Experiment gives Ge3N4 (Fd-3m) a = 8.213 Å (γ, spinel) and a density of 6.57 g/cm³ (γ, spinel). Within r²SCAN, γ-Ge3N4 (space group Fd-3m, #227) is found to have a length of lattice vector a of 8.215 angstrom, a theoretical density of 6.563 g cm⁻³ and an average nearest-neighbor distance of 1.921 angstrom. Pb4Zn2Se5Te (space group P-3m1, #164) (using the Pb4Cd2Se5Te cell parameters) was studied in HSE06, where its computed minimum direct energy gap equals 0.764 eV. SrLaAg2Ga2 (space group P-3m1, #164) (+2.4% uniaxial deformation along [11-20]) was studied in r²SCAN, where its V/N equals 25.2 Å³/atom. Within MACE-MPA-0 (machine-learned potential), InGa3BP5 (space group R3m, #160) is found to have a Voigt–Reuss–Hill shear modulus of 36.03 GPa, a polycrystalline Young's modulus (Hill) of 93.37 GPa, a C11 of 120.9 GPa, a C12 of 52.05 GPa, a C13 of 45.06 GPa and a C33 of 163.8 GPa.